Simulation summary

## CsNa2TaSeS3 (Cm)
DFT (PBEsol) results
longitudinal speed of sound in a polycrystal: 2.773 km/s
transverse speed of sound in a polycrystal: 1.382 km/s
elastic Debye temperature: 149.6 K

## ZrMo3S8 (P-6m2), substitutional tungsten on the molybdenum site (site 2 of 2), 1/9 substitution
r2SCAN meta-GGA results
density of states within about 0.4 eV of the Fermi level: 0.133 states/eV per atom

## Sc4Pd2AuGa (R-3m), substitutional tin on the gallium site, 1/4 substitution
SCAN+rVV10 results
remark: doubtful: it includes the strain energy of another functional's geometry
substitution energy: 0.03 eV

## TaNb3C2 (Pmn21), neutral antisite niobium on the tantalum sublattice, 24-atom supercell, referenced to the pure elements
HSE06 hybrid DFT results
remark: doubtful: it includes the strain energy of another functional's geometry
formation energy: 0.19 eV

## (100)-oriented Ba2MnO4 surface (I4/mmm), 9.8 Å thick film
DFT (PBEsol) results
remark: not the ground state
work function: 3.31 eV

## trirutile Ta2VO6, substitutional platinum on the tantalum site, 1/8 substitution
r²SCAN-L results
remark: not the ground state; doubtful: the moment doesn't fit the electron count, so bands are partly filled on this k-mesh
net spin moment of the cell: 10.33 μB
largest spin moment on one atom: 2.215 μB

## (110)-oriented Zr2NbAu surface (P4/mmm), 9.7 Å thick film
HSE06 hybrid DFT results
calculated band gap: 0.00 eV

## (100)-oriented NaOsO3 surface (Pnma), 5.4 Å thick film
vdW-DF-cx results
density of states within about 0.4 eV of the Fermi level: 0.622 states/eV per atom

## AgC2N2H4S (P-1), substitutional zinc on the silver site, 1/6 substitution
HSE06 hybrid DFT results
calculated widest gap near the Fermi level: 2.542 eV
calculated gap between filled and empty levels: 1.184 eV
net spin moment of the cell: 1 μB
largest spin moment on one atom: 0.155 μB

## Li4Si2SeS5 (Cm)
DFT-LDA results
formation energy: -1.20 eV per atom

## ReSeTe (F-43m)
DFT (PBEsol) results
remark: doubtful: the gap is so narrow that the bands may be crossed or inverted
calculated band gap: 0.13 eV

## MgIrCoAl (F-43m), (110) surface, 4.2 Å film
r²SCAN+SOC results
density of states within about 0.2 eV of the Fermi level: 0.525 states/eV per atom
largest spin moment on one atom: 1.854 μB
largest orbital moment on one atom, in size: 0.073 μB